Ga₂SeS (space group R3m, #160), ε_biax = +2% in the (0001) plane, all other strains zero by rev-vdW-DF2 => calculated smallest valence-to-conduction band gap at the same k-point 0.714 eV
Hf₄Pt₄Zn₃Hg (space group P-1, #2) by DFT-PBEsol => volume per atom 17.2 Å3/atom
Li2GeSe3 (space group Cc) by MACE-MPA-0 (machine-learned potential) (remark: without LO-TO splitting) => top zone-centre optical mode 358 1/cm
GaSBr (space group C2/m, #12) by PET-OMat-S+D3(BJ) (machine-learned potential) => incompressibility 17 GPa